1. Pca2₁ HfO₂ with 18.8% Tb on cation sites, compensated by vacancies on 4.69% of O sites, stress-free, one quasi-random Hf26Tb6O61 cell: r²SCAN+rVV10 (remark: the polar phase is strongly distorted) Q_Bader(Tb), mean 2.21 e, Q_Bader(Hf), mean 2.72 e, Q_Bader(O), mean -1.38 e